crystal & space group & case & functional & remark & result \\
\hline
MgAuSb & - & film, in (110) orientation,, roughly 11 angstroms thick, using the ordered phase's crystallographic axes, outermost magnesium atoms replaced by zinc & DFT (r2SCAN) & - & N(E) within ~0.2 eV of E_F 0.186 states/eV per atom \\
V2FePt6 & P-62m, hexagonal & - & DFT (PBEsol) & not the ground state & unit-cell parameter a 7.357 Å; lattice constant c 2.711 Å \\
Sr2YAsO6 & R-3 & Ge substituting for As, 1 in 4 & r²SCAN+D3(BJ)-ATM & - & substitution energy E_sub 1.02 eV \\
CaMg5Y4 & P4/mmm, tetragonal & V_{Y}^{×} (8-fold site), vs. pure elements, 40 atoms/cell & hybrid DFT (HSE06) & doubtful: it includes the strain energy of another functional's geometry & E_form 1.95 eV \\
yttrium hexaboride (YB6) & Pm-3m, cubic & Au_{Y}, 1 out of 4 & WC & - & N(E) within ~0.4 eV of E_F 0.123 states/eV per atom \\
CaRhBi(100) & Pnma, orthorhombic & film thickness 7.3 Å & DFT (PBEsol) & - & WF 3.88 eV \\
CrCuAl(101) & P4/nmm, tetragonal & film thickness 8.3 Å & SevenNet-l3i5 (machine-learned potential) & - & surface energy per unit area 2.06 J/m^2 \\
MnBiSe2Br & - & (001) film, about 13 Å thick & DFT (LDA) & not the ground state & maximum spin magnetic moment on a single atom 4.152 Bohr magnetons \\
Zr4MnRh3(110) & P4/mmm, tetragonal & film thickness 11.4 Å & DFT (r2SCAN) & doubtful & magnetization M 0.25 μB/atom \\
Li3BrI2 & Imm2 & (100) surface, 10.9 Å film & DFT (r2SCAN) & - & electron affinity (EA) 1.72 eV \\
La3O8 & P-31m, trigonal & - & DFT (r2SCAN) & - & ΔE_f -1.55 eV atom⁻¹ \\
Rh5Co7 & P3m1 & Ir substituting for Co (site 1 of 7), 4.76% Ir & DFT (r2SCAN) & - & unit-cell parameter a 2.622 Å; lattice constant c 24.95 Å; average nearest-neighbor distance at the 12-coordinate dopant site 2.633 Å; relative variation of the volume per atom 0.700 % \\
TiMoS2SeTe & Pm & - & r²SCAN+D3(BJ)-ATM & doubtful: it includes the strain energy of another functional's geometry & energy relative to the composition-weighted average of Mo2S2SeTe and Ti2S2SeTe in their Pm forms 40.66 meV/atom \\
4Hb-tantalum diselenide & P63/mmc, hexagonal & S_{Se} (site 2 of 2), 1 out of 32 & r²SCAN+D3(BJ) & doubtful: the cells may differ in a second way, such as a distortion that only some of them made, so their differences needn't come from the stated change & substitution energy E_sub -0.70 eV \\
Ru2Al3 & I4/mmm, tetragonal & - & DFT (r2SCAN) & - & volume 13.5 Å^3/atom \\
Sc3ZrO & Cm, monoclinic & V_{Sc}^{×} (site 2 of 4), vs. pure elements, 30 atoms/cell & DFT (PBEsol) & - & E_form 2.24 eV \\
Zr2Ir3Ni3 & Pmmm, orthorhombic & - & TM & doubtful: it includes the strain energy of another functional's geometry & ΔE_f -0.55 eV atom⁻¹ \\
RuIn2 & P4/mmm, tetragonal & Mg_{In}, 1 out of 16 & hybrid DFT (HSE06) & - & N(E) within ~0.4 eV of E_F 0.346 states/eV per atom \\
Ba2SrCaO4 & P4/mmm, tetragonal & - & rSCAN & doubtful & direction-averaged hole mass m_h (harmonic mean) 0.874 m_0 \\
MoIr3Al2(110) & P4/mmm, tetragonal & film thickness 8.1 Å & vdW-DF3-opt1 & - & WF 5.03 eV \\
TiRhGe(11-20) & P63/mmc, hexagonal & film thickness 8.6 Å & DFT (LDA) & - & WF 4.75 eV \\
MgY3Ir2RhZn2 & Amm2, orthorhombic & - & SG4 & - & N(E) within ~0.2 eV of E_F 0.530 states/eV per atom \\
Ca3Ir2Ge4 & C2/m, monoclinic & - & optB88-vdW & doubtful: it includes the strain energy of another functional's geometry & ΔE_f -0.63 eV atom⁻¹ \\
Mg2Zr2Zn & - & (001) film, about 10 Å thick (on the ordered crystal's own axes) & DFT (PBEsol) & - & unit-cell parameter a 3.128 Å; ⟨d_NN⟩ 2.947 Å; vertical distance between the top and bottom atoms 7.906 Å \\